| Crystal | Space group | Method | Surface energy [J/m²] |
|---|---|---|---|
| orthorhombic BaSrAuGe$_3$(110) slab | Fmmm | DFT (r2SCAN) | 0.7 |